First-principles data

amorphous InGaO_x (In/Ga = 2/1), In atom (neighbours O at 2.12, 2.13, 2.17 and 2.26 Å; nearest metal In at 3.26 Å; 1.82 Å from the defect) with the most spin in its sphere at an O vacancy (charge +1; the missing O was bonded to 2 In and 1 Ga; nearest metals In at 1.8 Å, In at 2.1 Å, Ga at 2.6 Å, Ga at 3.2 Å and Ga at 3.4 Å) / HSE06 on r²SCAN geometries (remark: not checked against measurements; a learned potential made the glass; this method's Ga and In couplings were 30 to 70% too small in two measured radicals; the isotropic part lacks core polarization; this form is never the stable one in HSE06) / A_iso(¹¹⁵In): 4386 MHz / ¹¹⁵In HFCC (smallest-magnitude principal component): 4285 MHz / ¹¹⁵In HFCC (intermediate-magnitude principal component): 4289 MHz / ¹¹⁵In hyperfine interaction along the principal axis of strongest coupling: 4584 MHz
CoCp(CO)2 adsorbed on β-Si3N4(0001) with 6.0 NH2 and 6.0 NH per nm², 0.67 intact molecules per nm² / r²SCAN+rVV10 (remark: not checked against measurements) / adsorption energy (negative if bound): -0.57 eV
bare Mo(110) surface, reaction HCOOH → CHO2* + H* (by C-H scission), 1.12 nm² periodic slab model / r²SCAN+rVV10 / dTS(C–H) of the bond cleaved in the reaction: 1.41 angstrom / lower bound on ν_imag of the transition state: 548 cm^-1 / ΔE_ZPE of the transition state with respect to the isolated reactants: -0.14 eV
gas-phase reaction HN(CH3)2 + Si(OCH3)(OSiH3)3 → Si(OH)(OSiH3)3 + N(CH3)3, second reactant: a molecular model of a methoxy group; surface modeled: silica / r²SCAN-D4//ωB97X-D3(BJ) (remark: not checked against measurements) / 298 K reaction enthalpy: -39.6 kJ/mol
amorphous SiO2 film surface with an areal OH density of 4.1/nm², Mo(CO)6 adsorbed on a full inhibitor layer of butylphosphonic acid (bound by BuPO3H2 + OH* → PC4H10O3* + H2O; 3.4 per nm²), 1.45 nm² periodic slab model / rev-vdW-DF2//r²SCAN+rVV10 (remark: not checked against measurements; one patch of a glass that a learned potential made; the slab has a lower form) / molecular ΔE_ads (negative for binding): -0.65 eV
zinc-blende InP (F-43m), point defect Sb(In), q = +2, defect density 1×10²⁰ cm⁻³, without phonon-carrier scattering / r²SCAN + T-matrix and Boltzmann transport (remark: this method missed its lab check on dopants that give free carriers; the defect's scattering is probably a little low) / κL at 200 K: 59.8 W/(m·K) / κL at 400 K: 30.2 W/(m·K) / κL at 600 K: 19.1 W/(m·K)
Σ3 (112)[1-10] symmetric tilt grain boundary in CsCl-type IrAl with interstitial O, solute coverage of one atom per 0.88 nm² / GGA-PBEsol (remark: not checked against measurements) / Rice-Wang ΔW_sep per solute, most favorable free-surface site on either side of the fracture (< 0 embrittling): -1.88 eV
the reaction Al(N(CH3)2)3* + Ta(CH3)3Cl2* → Al(N(CH3)2)3Cl* + Ta(CH3)3Cl* on Al-terminated Al3Ta(110) / RPBE//rev-vdW-DF2 (remark: this method puts whole depositions too far uphill; an adsorbed state has a lower form, perhaps behind a barrier) / ΔrE for separately adsorbed species: -0.52 eV
Ge(100)-(2×1), with one H on each dimer atom, reaction Ge-H* + GeCl4 → Ge-Cl* + GeHCl3, 1.28 nm² cell / HSE06-D3(BJ)//r²SCAN+rVV10 (remark: r2SCAN+rVV10 missed its lab check on barriers) / Ea from the adsorbed state: 1.19 eV / ETS − E(separated reactants): 0.66 eV
bare Cu(111), reaction Ru(EtCp)2 → C14H17Ru* + H* (by C-H scission; Ru(EtCp)2 = bis(ethylcyclopentadienyl)ruthenium) at a full inhibitor layer of hexafluoroacetylacetone (enol) (bound by Hhfac → C5HO2F6* + ½ H2; 2.7 per nm²), less one molecule per cell,, 1.48 nm² cell, gas at 10 Pa / transition-state theory on optB88-vdW//r²SCAN+rVV10 (remark: not checked against measurements; an unconfirmed saddle; assumes that the H is carried off; the inhibitors move aside, over an unknown barrier; with estimated vibrations) / common logarithm of the net per-site reaction rate in s⁻¹ at 150 °C, competition from other reactions ignored: -6.5 / common logarithm of the net per-site reaction rate in s⁻¹ at 250 °C, competition from other reactions ignored: -3.3 / common logarithm of the net per-site reaction rate in s⁻¹ at 350 °C, competition from other reactions ignored: -2.7
In0.5Ga0.5P coherently grown on (001)-oriented GaAs, Ga atom (bonded to 4 As at 2.45 Å; 9.2 Å into the GaAs from the interface) in a stack / r²SCAN ΔSCF on HSE06 geometries (remark: atoms' shifts narrowly missed their lab check; one small model of the interface; the alloy is an ordered stand-in) / Ga 2p binding energy shift relative to the average inside the GaAs layer: 0.00 eV
1L SnS2 on 1L GaS with parallel alignment and AbbA-CaB stacking order, site order bottom to top, uppercase = anion, coherently strained layers / HSE06-D3(BJ) on r²SCAN+rVV10 geometries (remark: not checked against measurements) / potential step ΔV (upper minus lower vacuum): 7.4 mV